First-principles data

According to r2SCAN+rVV10, an F atom (in ClF; bonded to Cl) of reacted ClF3 (split into ClF2 (on In and O) and F (on In)) on bare bixbyite In2O3(111) (coverage 0.56 per nm²) (remark: other products may be lower) has a F-Cl bond distance of 1.69 Å and a height above the topmost non-hydrogen atom of the adsorbate-free surface of 2.9 Å.
At the r2SCAN level, a-Ga-Zn-O (Ga:Zn = 2:1) containing an O_i defect (at a site where it rests at charge 0 as a peroxide ion, with O bonded to Ga at 1.95 Å, Zn at 2.03 Å, Ga at 2.03 Å, and O bonded to Ga at 1.99 Å, Zn at 2.22 Å, Fermi level at the conduction band minimum, against ½O2) (remark: a learned potential made the glass; not checked against measurements, and a related check on crystals missed; one site in one model; includes a lasting rearrangement of the glass) shows an energy of formation for charge state -2 of -1.73 eV.
According to rev-vdW-DF2, the transformation of surface-bound Hf(NH3)F3 into surface-bound Hf(NH2)(HF)F2 on the hafnium/nitrogen-terminated (100) face of HfN (remark: this method missed its lab check) has an activation energy (Ea) relative to the adsorbed reactant state of 1.71 eV.
According to harmonic transition-state theory on RPBE//rev-vdW-DF2, Al(CH3)2ClI(ads) → Al(CH3)2I(ads) + Cl(ads) on Al-terminated D023-ZrAl3(110) has a log10 of the rate constant of the forward reaction in s⁻¹ at 200 °C of 6.4, a log10 of the rate constant of the forward reaction in s⁻¹ at 300 °C of 7.5, a log10 of the rate constant of the forward reaction in s⁻¹ at 400 °C of 8.3 and a 300 °C reverse rate constant per site at unit coverages, log10(k/s⁻¹) of 7.6.
At the PBEsol level, the band of the bend of CH bonded to two C and Ru (mixed with the C-C stretch of CH bonded to two C and Ru; the highest in wavenumber of 6 such; 2 modes per cell) at the reacting site after the step O-H* + RuCpEt(CO)2 → O-Ru(C5H5)(CO)2* + C2H6 on α-cristobalite SiO2(101) with 4.9 single silanols per nm² (1.6 nm² cell) (remark: not checked against measurements; the product may have lower forms) shows an IIR per cell (E ⊥ surface) of 7.2 km/mol.
According to HISS, the silicon-silicon pair (Si_Hf–Si_Hf) in monoclinic hafnium oxide (total magnetic moment 0 μB for q = 0 and 1 μB for q = -1) (remark: one charge is never the lowest (negative U)) has a ΔQ in the one-dimensional configuration coordinate diagram (0/-1) of 6.59 amu^½ Å and a maximum atomic displacement between charge states 0 and -1 of 0.81 Å.
According to G0W0 from r2SCAN + r2SCAN relaxation energies, a substitutional titanium atom (Ti_Ge) in diamond-cubic germanium (remark: an unsure finite-size correction; spin-orbit coupling matters here, and is left out; less sure for a partly filled d or f shell; not converged with the cell's size; not checked against measurements) has a transition level ε(−/0) measured from the VBM of 0.70 eV. Measurements on Ge (Fd-3m) find a defect level above the valence band of 0.028 eV (for Ti, single acceptor, 0/-, substitutional, corrected for Poole-Frenkel effect, DLTS).
At the HSE06 level, a copper interstitial (Cu_i) in cubic zinc sulfide (chemical potentials referenced to the elemental phases) (remark: a lower state may be missing; not checked against measurements) shows a defect formation energy at mid-gap of 1.30 eV, a thermodynamically stable charge state at EF = E_VBM + Eg/2 of 1 e and a formation energy E_f of the defect with charge +1 for a Fermi level at the top of the valence band of -0.39 eV.